Calculated properties

We ran r²SCAN+rVV10 on monoclinic HgZr2Br4 [C2/m, #12] and found that its calculated lowest direct bandgap including spin-orbit interaction is 0.62 eV.
We ran DFT-r2SCAN on monoclinic AgHfTeO6 [C2/c, #15] and found that its B/G is 2.15, its compressional wave velocity is 4.32 km/s, its sound velocity v_T (shear mode) is 2.31 km/s, its average acoustic velocity is 2.58 km/s, its characteristic Debye temperature Θ is 325 K and its minimum lattice thermal conductivity is 0.89 W/m-K.